Compound, Case, Method, Remark, Result
"methylated amorphous SiO2 (a model of SiOCH), with 2.8 Si-CH3 and 1.4 OH per nm²", "reaction Ru(tmm)(CO)3 → Ru(tmm)(CO)2* + CO (Ru(tmm)(CO)3 = tricarbonyl(trimethylenemethane)ruthenium) at a full inhibitor layer of HCOOH (bound by HCOOH + OH* → CHO2* + H2O; 1.4 per nm²), 1.45 nm² cell, gas at 10 Pa", transition-state theory on r²SCAN+rVV10, not checked against measurements; an unconfirmed saddle; one patch of a glass that a learned potential made; the slab may have a lower form; with estimated vibrations, "log₁₀ of the net reaction rate per surface site (s⁻¹) at 150 °C, side reactions ignored -16.3; log₁₀ of the net reaction rate per surface site (s⁻¹) at 250 °C, side reactions ignored -13.3; log₁₀ of the net reaction rate per surface site (s⁻¹) at 350 °C, side reactions ignored -11.3"
clean Ru(0001), "reaction MoCl5 → MoCl4* + Cl* at a full inhibitor layer of acetylacetone (enol) (bound by Hacac → C5H7O2* + ½ H2; 2.5 per nm²), less one molecule per cell,, 1.57 nm² supercell, gas pressure 10 Pa", transition-state theory on rev-vdW-DF2//r²SCAN+rVV10, not checked against measurements; its electronic state is in doubt; with estimated vibrations, "log₁₀ of the net reaction rate per surface site (s⁻¹) at 250 °C, side reactions ignored 4.1; log₁₀ of the net reaction rate per surface site (s⁻¹) at 400 °C, side reactions ignored 4.1; log₁₀ of the net reaction rate per surface site (s⁻¹) at 550 °C, side reactions ignored 4.0"
"NH2/NH-terminated amorphous Si3N4 (4.3 NH2/nm², 4.3 NH/nm²)", "reaction [C5H7O2]* + RuCp2 → C5H5* + [C5H7O2]Ru(C5H5) (RuCp2 = bis(cyclopentadienyl)ruthenium) at a full inhibitor layer of acetylacetone (enol) (bound by Hacac + NH2* → C5H7O2* + NH3; 3.4 per nm²), 1.16 nm² supercell, gas pressure 10 Pa", transition-state theory on rev-vdW-DF2//r²SCAN+rVV10, "not checked against measurements; from a constrained structure, not a true saddle; its edge-sharing tetrahedra may be unusually reactive; one patch of a glass that a learned potential made; the final products' energy is unknown; the slab has a lower form; with estimated vibrations", "log₁₀ of the net reaction rate per surface site (s⁻¹) at 150 °C, side reactions ignored -76.5; log₁₀ of the net reaction rate per surface site (s⁻¹) at 250 °C, side reactions ignored -62.0; log₁₀ of the net reaction rate per surface site (s⁻¹) at 350 °C, side reactions ignored -52.1"
amorphous HfO2 with 6.7 OH per nm², "reaction [C2H5S]* + Hf(NMe2)4 → NMe2* + [C2H5S]Hf(NMe2)3 (Hf(NMe2)4 = tetrakis(dimethylamido)hafnium) at a full inhibitor layer of ethanethiol (bound by EtSH + OH* → C2H5S* + H2O; 3.3 per nm²), 1.19 nm² cell, gas at 10 Pa", transition-state theory on rev-vdW-DF2//r²SCAN+rVV10, "not checked against measurements; from a constrained structure, not a true saddle; in the adsorbed product the ligand only bridges to the surface; one patch of a glass that a learned potential made; the products lie above the transition state; with estimated vibrations", "log₁₀ of the net reaction rate per surface site (s⁻¹) at 150 °C, side reactions ignored -11.1; log₁₀ of the net reaction rate per surface site (s⁻¹) at 250 °C, side reactions ignored -10.5; log₁₀ of the net reaction rate per surface site (s⁻¹) at 350 °C, side reactions ignored -10.0"
OH-terminated amorphous Al2O3 (7.2 OH nm⁻²), "reaction [C4H10O3Si]H* + MoO2Cl2 → [C4H10O3Si]MoO2Cl* + HCl at a full inhibitor layer of butyltrihydroxysilane (bound by Si(nBu)(OH)3 + OH* → SiC4H11O3* + H2O; 3.6 per nm²), less one molecule per cell,, 1.11 nm² supercell, gas pressure 10 Pa", transition-state theory on rev-vdW-DF2//r²SCAN+rVV10, not checked against measurements; an unconfirmed saddle; one patch of a glass that a learned potential made; the reference layer relaxed to a lower form; the separated products may be too high; the slab has a lower form; with estimated vibrations, "log₁₀ of the net reaction rate per surface site (s⁻¹) at 250 °C, side reactions ignored -3.7; log₁₀ of the net reaction rate per surface site (s⁻¹) at 400 °C, side reactions ignored -2.9; log₁₀ of the net reaction rate per surface site (s⁻¹) at 550 °C, side reactions ignored -2.4"
clean W(110), "reaction [CH2O]* + Mo(cht)(CO)3 → [CH2O]Mo(cht)(CO)2* + CO (Mo(cht)(CO)3 = tricarbonyl(cycloheptatriene)molybdenum) at a full inhibitor layer of trimethoxy(propyl)silane (bound by Si(nPr)(OMe)3 → SiC5H13O2* + CH2O* + ½ H2; 2.0 per nm²), 1.48 nm² supercell, gas pressure 10 Pa", transition-state theory on rev-vdW-DF2//r²SCAN+rVV10, "not checked against measurements; from a constrained structure, not a true saddle; the constraint may raise the top; the separated products may be too high; with estimated vibrations", "log₁₀ of the net reaction rate per surface site (s⁻¹) at 150 °C, side reactions ignored -22.7; log₁₀ of the net reaction rate per surface site (s⁻¹) at 250 °C, side reactions ignored -19.3; log₁₀ of the net reaction rate per surface site (s⁻¹) at 350 °C, side reactions ignored -16.9"